r²SCAN+rVV10 and HSE06 gives CoPt3O8 in R-3m a band center of the strongest IR absorption of 522 cm^-1, an intensity of the strongest infrared line of 3776 km/mol, a sum of IR intensities of 7003 km/mol and a highest polar LO phonon frequency of 670 cm^-1.